Computed values

## gaseous SnF4(CO), name: carbonyltetrafluorotin
ωB97X-D3(BJ) results
zero-point energy: 0.411 eV
lowest harmonic vibrational wavenumber: 64 cm^-1
maximum harmonic wavenumber ν̃_max: 2301 cm^-1

## gaseous Ga(OAc)2, name: bis(acetato)gallium
ωB97X-D3(BJ) results
zero-point energy: 2.811 eV

## gaseous As(SH), name: (sulfanyl)arsenic
ωB97X-D3(BJ) results
zero-point energy: 0.241 eV

## gaseous RuOBr3, name: tribromooxoruthenium
ωB97X-D3(BJ) results
zero-point energy: 0.161 eV
lowest harmonic vibrational wavenumber: 53 cm^-1
maximum harmonic wavenumber ν̃_max: 1065 cm^-1